First-principles data

Task: estimate the DFT-r2SCAN result for the (-212) surface of Ba8Bi2O11 (P-1).
Answer: r²SCAN adsorption energy E$_{ads}$ of molecularly adsorbed H$_{2}$ -0.10 eV

Task: estimate the DFT-r2SCAN result for Zn3In2O6 (R3m).
Answer: net spin moment 0.00 μB per atom

Task: estimate the DFT-PBEsol result for Hf$_{3}$NbC$_{4}$ (#194).
Answer: compression modulus 266 GPa

Task: estimate the DFT-r2SCAN result for Ta$_{4}$C$_{3}$N (#139).
Answer: compression modulus 335 GPa